reaction Co(iPr-dad)2(g) + Si2H6(g) → CoSi2(s) + 2 iPr-dad(g) + 3 H2(g), iPr-dad: 1,4-diisopropyl-1,4-diazabutadiene
functional: optB88-vdW//rev-vdW-DF2
remark: this method missed its lab check, putting depositions too far uphill
reaction energy (electronic): -0.86 eV
free energy change of the reaction at 200 °C, 1 bar of each gas: -2.86 eV
free energy change of the reaction at 300 °C, 1 bar of each gas: -3.24 eV
free energy change of the reaction at 400 °C, 1 bar of each gas: -3.62 eV

TiI4(g) + (4/3) NH3(g) = TiN(s) + (1/6) N2(g) + 4 HI(g)
functional: rev-vdW-DF2
remark: this method missed its lab check, putting depositions too far uphill
reaction energy (electronic): 1.79 eV
free energy change of the reaction at 200 °C, 1 bar of each gas: 0.28 eV
free energy change of the reaction at 300 °C, 1 bar of each gas: 0.07 eV
free energy change of the reaction at 400 °C, 1 bar of each gas: -0.14 eV

reaction of WCl5 vapor with 5 equiv of SiH(CH3)3 gas yielding solid tungsten, 5 equiv of SiCl(CH3)3 gas and 5/2 equiv of H2 gas
functional: RPBE//rev-vdW-DF2
remark: this method missed its lab check, putting depositions too far uphill
reaction energy (electronic): -3.94 eV
free energy change of the reaction at 200 °C, 1 bar of each gas: -4.59 eV
free energy change of the reaction at 300 °C, 1 bar of each gas: -4.71 eV
free energy change of the reaction at 400 °C, 1 bar of each gas: -4.84 eV

the reaction CoCp(CO)2(g) + 5 HCOOH(g) → Co(s) + 12 CO(g) + 15/2 H2(g)
functional: optB88-vdW//rev-vdW-DF2
remark: this method missed its lab check, putting depositions too far uphill
reaction energy (electronic): 12.49 eV
free energy change of the reaction at 200 °C, 1 bar of each gas: 1.40 eV
free energy change of the reaction at 300 °C, 1 bar of each gas: -0.48 eV
free energy change of the reaction at 400 °C, 1 bar of each gas: -2.36 eV

the reaction 5 Ni(CH2CHCH2)Cp(g) + 8 AlCl3(g) + 29/2 H2(g) → Ni5Al3(s) + 5 AlCp(g) + 5 C2H2(g) + 5 CH4(g) + 24 HCl(g)
functional: RPBE//rev-vdW-DF2
remark: this method missed its lab check, putting depositions too far uphill
reaction energy (electronic): 24.40 eV
free energy change of the reaction at 200 °C, 1 bar of each gas: 16.03 eV
free energy change of the reaction at 300 °C, 1 bar of each gas: 14.30 eV
free energy change of the reaction at 400 °C, 1 bar of each gas: 12.59 eV

reaction Cu(hfac)(cod)(g) + 8 O3(g) + 5/2 H2(g) → Cu(s) + cod(g) + 5 CO2(g) + 8 O2(g) + 6 HF(g), cod: 1,5-cyclooctadiene, hfac: hexafluoroacetylacetonate
functional: rev-vdW-DF2
remark: this method missed its lab check, putting depositions too far uphill
reaction energy (electronic): -29.75 eV
free energy change of the reaction at 200 °C, 1 bar of each gas: -35.64 eV
free energy change of the reaction at 300 °C, 1 bar of each gas: -36.92 eV
free energy change of the reaction at 400 °C, 1 bar of each gas: -38.19 eV

reaction MoO2Cl2(g) + 10 SiHCl3(g) → MoSi2(s) + 8 SiCl4(g) + 3 H2(g) + 2 H2O(g)
functional: optB88-vdW//rev-vdW-DF2
remark: this method missed its lab check, putting depositions too far uphill
reaction energy (electronic): -1.63 eV
free energy change of the reaction at 200 °C, 1 bar of each gas: -1.68 eV
free energy change of the reaction at 300 °C, 1 bar of each gas: -1.73 eV
free energy change of the reaction at 400 °C, 1 bar of each gas: -1.77 eV

the reaction Ta(CH3)3Cl2(g) + (CH3)3CNH2(g) → TaN(s) + 5/4 CH2CCH2(g) + 13/4 CH4(g) + 2 HCl(g)
functional: r²SCAN+rVV10//rev-vdW-DF2
remark: this method missed its lab check, putting depositions too far uphill
reaction energy (electronic): 0.94 eV
free energy change of the reaction at 200 °C, 1 bar of each gas: -2.13 eV
free energy change of the reaction at 300 °C, 1 bar of each gas: -2.68 eV
free energy change of the reaction at 400 °C, 1 bar of each gas: -3.22 eV